- Nb₁₆N₁₇ (niobium nitride) [I4̄m2]: GGA-PBEsol mean atomic volume 11 Å³/atom